Task: estimate the HSE result for Sr8Ta4PN11 [C2].
Answer: calculated widest band gap in the vicinity of the Fermi level 3.014 eV and calculated highest occupied to lowest unoccupied eigenvalue gap 3.014 eV

Task: estimate the HSE result for a neutral In interstitial in InGa5P3Sb3 [P1] (24-atom cell).
Answer: calculated widest band gap in the vicinity of the Fermi level 0.664 eV and calculated highest occupied to lowest unoccupied eigenvalue gap 0.000 eV

Task: estimate the r²SCAN result for a neutral H interstitial defect in MgCd2Zn3O6 [Pm, No. 6] (24-atom supercell).
Answer: calculated widest band gap in the vicinity of the Fermi level 0.632 eV and calculated highest occupied to lowest unoccupied eigenvalue gap 0.000 eV

Q: What does DD-r²SCANH give for Hf on the Pb site in B1 PbTe (1-in-16 replacement) (remark: doubtful: a hybrid seldom loses a moment, so this one has probably kept a false state from its start)?
A: The calculated widest band gap in the vicinity of the Fermi level is 1.374 eV, the total spin moment m_s of the cell is 0.000 Bohr magnetons and the maximum site-projected spin moment is 0.000 Bohr magnetons.
When undoped PbTe (NaCl type, Fm-3m) is measured, the band gap is 0.29 eV (at L).

Task: estimate the HSE result for Zr on the Hf site (site 1 of 3) in Hf3SnO8 [P2, No. 3] (1-in-6 replacement).
Answer: calculated widest band gap in the vicinity of the Fermi level 5.441 eV and calculated highest occupied to lowest unoccupied eigenvalue gap 5.441 eV

Q: What does HSE give for neutral antisite Eu on the Mg sublattice in EuMg2H6 [P4/mmm, No. 123] (36-atom supercell)?
A: The calculated widest band gap in the vicinity of the Fermi level is 1.521 eV, the calculated highest occupied to lowest unoccupied eigenvalue gap is 1.521 eV, the total spin moment m_s of the cell is 35 Bohr magnetons and the maximum site-projected spin moment is 6.838 Bohr magnetons.

Q: What does r²SCAN+rVV10 give for a neutral K vacancy defect in KCu2TaSe4 [Pm, No. 6] (32-atom supercell)?
A: The calculated widest band gap in the vicinity of the Fermi level is 1.891 eV and the calculated highest occupied to lowest unoccupied eigenvalue gap is 0.000 eV.

Task: estimate the r²SCAN result for Se on the P site (site 3 of 3) in In6GaP7 [R3, No. 146] (1-in-14 replacement).
Answer: calculated widest band gap in the vicinity of the Fermi level 1.009 eV and calculated highest occupied to lowest unoccupied eigenvalue gap 0.000 eV

Task: estimate the HSE result for a neutral P vacancy (site 2 of 2) in In5P3Sb2 [C2] (40-atom cell).
Answer: calculated widest band gap in the vicinity of the Fermi level 0.386 eV and calculated highest occupied to lowest unoccupied eigenvalue gap 0.000 eV

Q: What does EV93 give for orthorhombic HgO?
A: The calculated widest band gap in the vicinity of the Fermi level is 1.461 eV and the calculated highest occupied to lowest unoccupied eigenvalue gap is 1.461 eV.
In the lab, it shows a band gap of 1.9 eV (montroydite).

Q: What does HISS give for F on the O site (4-fold site) in LaSbO4 [C2/c, No. 15] (1-in-16 replacement)?
A: The calculated widest band gap in the vicinity of the Fermi level is 2.188 eV, the calculated highest occupied to lowest unoccupied eigenvalue gap is 1.689 eV, the total spin moment m_s of the cell is 1 Bohr magnetons and the maximum site-projected spin moment is 0.176 Bohr magnetons.

Q: What does PBEsol+D3(BJ) give for a neutral H interstitial defect in BrCl [Cmcm, No. 63] (32-atom supercell)?
A: The calculated widest band gap in the vicinity of the Fermi level is 0.882 eV and the calculated highest occupied to lowest unoccupied eigenvalue gap is 0.277 eV.

Task: estimate the GW (G0W0@r²SCAN) result for a neutral Mn-on-Li antisite in LiMnPO5 [P-1] (32-atom cell).
Answer: calculated widest band gap in the vicinity of the Fermi level 1.935 eV and calculated highest occupied to lowest unoccupied eigenvalue gap 1.935 eV

Q: What does optB86b-vdW give for Ge on the Cu site in cuprite (Cu2O) (6.25% Ge substitution) (remark: doubtful)?
A: The calculated widest band gap in the vicinity of the Fermi level is 0.386 eV.
Experiment gives undoped Cu2O (Pn-3m) a band gap of 2.17 eV (300 K, direct).

Task: estimate the GGA-PBEsol result for Te on the Be site in B3 BeSe (1-in-27 replacement).
Answer: calculated widest band gap in the vicinity of the Fermi level 0.672 eV and calculated highest occupied to lowest unoccupied eigenvalue gap 0.672 eV
In the lab, undoped BeSe (F-43m) shows a band gap of 4.2 eV.

Q: What does HSE give for Tl on the Cd site in ordered Mg0.75Cd0.25S [P-43m, No. 215] (1-in-8 replacement)?
A: The calculated widest band gap in the vicinity of the Fermi level is 1.899 eV, the calculated highest occupied to lowest unoccupied eigenvalue gap is 0.712 eV, the total spin moment m_s of the cell is 1 Bohr magnetons and the maximum site-projected spin moment is 0.240 Bohr magnetons.